## CaZnSn [Pnma], (001) facet, 7.9 Å thin film
MACE-MPA-0 (machine-learned potential) results
surface energy per unit area: 0.80 J m⁻²

## Ru5Ni3 [P3m1], Cu substituting for Ru (site 2 of 5), 20% Cu
r2SCAN-L results
remark: doubtful: the cells may be in different spin or electronic states, so their differences needn't come from the stated change
average DOS within approximately ±0.4 eV of the Fermi level: 1.223 states/eV per atom

## V2MoPd [P4/mmm]
HSE06 results
calculated VBM–CBM gap: 0.00 eV

## CaP4 [P21/c], (010) facet, 5.2 Å thin film
BLYP results
EA: 4.24 eV

## Ga5Al3As4Sb4 [Cm], neutral aluminum-site vacancy (site 3 of 3), 32-atom supercell, referenced to the pure elements
r²SCAN results
remark: doubtful
energy of formation: 3.23 eV

## RuIr3 [I4/mmm], cobalt substitutional on ruthenium, site fraction 1/8
HSE06 results
average DOS within approximately ±0.4 eV of the Fermi level: 0.617 states/eV per atom
spin polarization ratio near the Fermi energy: -3.42 %
largest atomic spin magnetic moment: 2.374 Bohr magnetons

## TiPdGe [P-62m], cadmium substitutional on germanium (next to 6 Pd and 3 Ti), site fraction 1/9
PBEsol results
remark: doubtful: the average over energy may be far from the value at the Fermi level itself, and can even change the other way
average DOS within approximately ±0.4 eV of the Fermi level: 0.678 states/eV per atom

## Ti4CuAg11 [Pm-3m]
r²SCAN results
average DOS within approximately ±0.4 eV of the Fermi level: 0.789 states/eV per atom